Calculations on GdIn3O6 in Pcca, orthorhombic with DFT (r2SCAN) yield a total magnetic moment per atom of 0.0 μB/atom.

Calculations on Ti2ON2 in C2/m, monoclinic with r2SCANh yield a total magnetic moment per atom of 0.0 μB/atom.

With DFT (r2SCAN), we obtain for Ag2RhHfO5 in P63mc, hexagonal (remark: the magnetic order is undecided) a total magnetic moment per atom of 0.1 μB/atom.

With r2SCAN+U+rVV10, we obtain for CoSbO3 in P-3, trigonal a total magnetic moment per atom of 0.0 μB/atom.